Calculated properties

r2SCAN+rVV10 run on Si(100)-2×1 saturated with one NH2 and one H per dimer (NH2 groups aligned on one side of the row), band of the symmetric N-H stretch of NH2 bonded to Si (4 modes per cell) at the reacting site before the step N-H* + HfCl4 → N-HfCl3* + HCl, lateral cell size 1.2 nm² (remark: not checked against measurements) finished: IR intensity per cell from the dynamic dipole normal to the surface = 14 km/mol
hybrid DFT (HSE06) run on wurtzite GaN (space group #186), Ga-site K, charge 0, spin 1, about Cs symmetry, nucleus: Ga with 4 N at 1.92 to 1.96 Å, 1.96 Å from the atom with the most spin, mean of 2 alike (remark: the isotropic part lacks core polarization) finished: principal value of A(⁶⁹Ga) closest to zero = -36.9 MHz, ⁶⁹Ga A-tensor eigenvalue of intermediate magnitude = -39.5 MHz, ⁶⁹Ga A-tensor eigenvalue of largest magnitude = -42.1 MHz
transition-state theory on r2SCAN+rVV10 run on Al_1 on Pt(100) (remark: this method missed its lab check on barriers; the prefactor is assumed, and may be tenfold off) finished: surface exchange rate per path for the adatom at 25 °C = 3000 s⁻¹, surface exchange rate per path for the adatom at 100 °C = 240000 s⁻¹, surface exchange rate per path for the adatom at 250 °C = 3.5e+07 s⁻¹, surface exchange rate per path for the adatom at 400 °C = 5.5e+08 s⁻¹
r2SCAN ΔSCF on r2SCAN+rVV10 geometries run on α-cristobalite SiO2(101) with 4.9 single silanols per nm², C atom (in C6H15O6Si; bonded to H, 2 O and C) of the adsorbed product of the step O-Si(OEt)3* + O3 → O-Si(OEt)2(OCHMe-OOOH)* (earlier: Si(OEt)4 binds at O-H and loses OEt as EtOH), coverage 0.61 per nm² (remark: not checked against measurements; the product may have lower forms) finished: C 1s XPS binding-energy shift from gaseous TEOS C bonded to 2 H, O and C = 2.13 eV, initial-state part of the C 1s shift (relative to C bonded to 2 H, O and C in gaseous Si(OEt)4) = 2.82 eV, final-state (screening) part of the C 1s shift (relative to C bonded to 2 H, O and C in gaseous Si(OEt)4) = -0.69 eV